Simulation summary

## gaseous BH2(OMe), name: methoxyborane
CCSD(T)//ωB97X-D3(BJ) results
remark: not checked against measurements
vertical IE: 11.55 eV
adiabatic ionization potential: 10.51 eV

## amorphous 3:1:2 indium-gallium-zinc oxide, O atom (bonded to 4 In; 3.82 Å from the defect) at interstitial H (charge -1; as a hydroxyl; nearest metals In at 2.7 Å, In at 2.8 Å, In at 2.8 Å, Ga at 2.9 Å and Zn at 3.3 Å)
r2SCAN results
remark: not checked against measurements; a learned potential made the glass; it may ionize in a larger cell; metals trap two of the electrons, and in HSE06 such forms are almost never as stable as charge +1; without the cell's charged background, about 0.2 eV higher per unit of positive charge; with the core hole its sign may differ
ΔE_B(O 1s, initial state) with respect to the pristine-film O average: -0.28 eV
O 1s BE shift (initial state only, same atom, defective minus pristine): 0.02 eV